LiIrS₂ [P3̄m1] by GGA-PBEsol => Θ_D (elastic) 335.9 K
AlSnSe₂ [I4/mcm] by GGA-PBEsol => Θ_D (elastic) 192.7 K